Computed values

Formula; Space group; Theory; Remark; Result
Sn₂BaSeI₄; I4/mcm; r²SCAN+rVV10; -; volume 35 Å³ per atom
K₂NbO₄H; Cm; r²SCAN; without LO-TO splitting; highest zone-center phonon 3771 cm⁻¹
LiBO₂ (lithium metaborate); C2; r²SCAN; without LO-TO splitting; highest zone-center phonon 1430 cm⁻¹
Sn₃Pt₇Se₁₂; P3m1; HSE06; -; calculated band gap 1.2 eV